Calculated properties

r2SCAN+rVV10 run on ordered MoOBr0.5Cl3.5 (space group P1, #1) finished: computed band gap = 1.22 eV
HSE06 run on Sr6SnSiNF (space group F-43m, #216) finished: computed band gap = 0.38 eV
HSE06 run on NaLiCdO2 (space group P3m1) finished: computed band gap = 2.47 eV
HSE06 run on Na2HfO3 (space group C2/c) finished: computed band gap = 5.14 eV
r2SCAN-L run on MoS3 (space group Imma) finished: computed band gap = 0.00 eV
r2SCAN run on Cd2MnI6 (space group P-31m, #162), on the lattice of Ca2MnI6 finished: computed band gap = 2.24 eV
PBEsol run on ordered PtGe0.5Si0.5 (space group Pmn21, #31), on the lattice of Ni2GeSi finished: computed band gap = 0.00 eV
PBEsol+D3 run on Cs2GeCl5I (space group I4mm, #107) finished: computed band gap = 0.95 eV
HSEsol run on Ge3P4 (space group P-43m, #215), on the lattice of Si3P4 finished: computed band gap = 0.38 eV
r2SCAN run on Tl2GeS (space group I-42d) finished: computed band gap = 0.00 eV
LAK run on MnV4W (space group F-43m, #216) finished: computed band gap = 0.00 eV
v2-sregTM run on Ti2N2O (space group I4/mmm, #139), on the lattice of Zr2N2O finished: computed band gap = 0.94 eV